First-principles data

Task: estimate the HSEsol result for Be₂HgZnS₄(010) surface (Cm) (slab thickness = 3.7 Å).
Answer: calculated smallest direct gap 4.028 eV